Calculated properties

| formula | symmetry | system | functional | surface energy per unit area [J/m2] |
|---|---|---|---|---|
| TaW4GeB2 | I4/mcm | (211) surface | DFT (r2SCAN) | 2.70 |
| tetragonal Ti2RuAu2 (001) surface | I4/mmm | - | DFT (r2SCAN) | 1.61 |
| IrTe2 | Pa-3 | (110) surface | r2SCAN+rVV10 | 0.72 |
| orthorhombic MnAuHg (001) surface | Amm2 | - | DFT (r2SCAN) | 0.53 |
| tetragonal ZrNi4Si2 (310) surface | P42/mnm | without spin polarization | DFT (r2SCAN) | 2.35 |
| orthorhombic ordered Ta1.5Nb0.5Ni (010) surface | Cmmm | without spin polarization | DFT (r2SCAN) | 2.89 |
| monoclinic WMoTeSe3 (001) surface | Pm | - | DFT (r2SCAN) | 0.04 |
| rhombohedral TiW4C5 (01-18) surface | R-3m | - | DFT (r2SCAN) | 3.58 |